Simulation summary

Task: estimate the r2SCAN result for H interstitial near the Si2N2O–Si(001) interface (5.6 Å into the Si from interface 1, bonded to 2 Si at charge +1, bonded to 1 Si at charge -1) (remark: one site in one model; its depth differs with its charge; the same calculation in HSE06 missed its lab check).
Answer: trap energy ET − EV for the +1/-1 transition, referenced to the Si valence band 0.57 eV

Task: estimate the r2SCAN result for V_Si near the Al2O3/Si(001) interface (3.0 Å into the Si from interface 2, the lower (001) face of Si against Al2O3, at a site bonded to 4 Si) (remark: one site in one model; one charge is only metastable; includes a wider rearrangement of the stack; not converged with the cell's size; the same calculation in HSE06 missed its lab check).
Answer: trap energy ET − EV for the -2/-3 transition, referenced to the Si valence band 1.05 eV

Q: What does r2SCAN give for an O vacancy near an interface of the HfO2/SiO2/Si(110) stack (in a-SiO2, 1.2 Å from the Si(110)/SiO2 interface (top Si face, interface 1), site bonded to 2 Si) (remark: one site in one model; one charge is only metastable; the defect moves or rebonds away from this site; not converged with the cell's size; the same calculation in HSE06 missed its lab check)?
A: The trap energy ET − EV for the +1/0 transition, referenced to the Si valence band is -1.36 eV.

Q: What does TASK give for interstitial O near the interface of SiO2 on Si(001) (0.4 Å into the Si from interface 1, bonded to 2 Si at charge +2, bonded to 2 Si at charge -2) (remark: one site in one model; one charge is only metastable; includes a wider rearrangement of the stack; the defect moves or rebonds away from this site; its depth differs with its charge; the same calculation in HSE06 missed its lab check)?
A: The trap energy ET − EV for the +2/+1 transition, referenced to the Si valence band is -0.49 eV, the trap energy ET − EV for the +2/0 transition, referenced to the Si valence band is -1.73 eV and the trap energy ET − EV for the +1/0 transition, referenced to the Si valence band is -2.97 eV.